DFT results

| crystal | functional | remark | adatom adsorption energy, E_ads = E(slab+atom) − E(slab) − E(atom) [eV] |
|---|---|---|---|
| single tungsten adatom on Cu(111) whose surface layer is a quarter Ru | r²SCAN+rVV10 | this method missed its lab check on metal adatoms; the adatom is metastable, as it's lower once it enters or rearranges the surface; the slab's magnetism may be an artefact; the added element's arrangement is assumed | -4.938 |